Ge4NiPd2Pt (Pm), +4.5% strain applied along the [001] axis | MS2 | electronic density of states near the Fermi level (within about 0.2 eV): 0.336 states/eV per atom